crystal & space group & method & resistivity ρ at 300 K [μΩ·cm] & experiment \\
\hline
NbBeB & I4₁md, No. 109 & r2SCAN & 10.8 & - \\
NiPtZn2 & P4/mmm & PBEsol & 4.3 & - \\
AcNiSi₃ & I4mm, No. 107 & r2SCAN & 14.1 & - \\
LuYSb₂ & R-3m, No. 166 & PBEsol & 17.2 & - \\
Zr₂PPo & R-3m, No. 166 & PBEsol & 30.1 & - \\
Li2ZnAl & F-43m & PBEsol & 6.0 & - \\
LiNiRhGe & F-43m, No. 216 & PBEsol & 8.3 & - \\
TiBH & R-3m, No. 166 & r2SCAN & 11.8 & - \\
Pd₃Be & P4/mmm, No. 123 & PBEsol & 4.6 & - \\
SrIr2Si2 & I4/mmm & PBEsol & 14.6 & - \\
ZrRh & Cmcm & PBEsol & 20.8 & - \\
TiV3C2As2 & P3m1 & PBEsol & 23.8 & - \\
ScTi₂N₃ & I4/mmm, No. 139 & PBEsol & 22.1 & - \\
CaNiN & P4/mmm & PBEsol & 3.7 & - \\
α-molybdenum disilicide & I4/mmm, No. 139 & PBEsol & 14.5 & resistivity 21.6 μΩ cm (bulk) \\
Zr₂N & I4₁/amd, No. 141 & PBEsol & 35.6 & - \\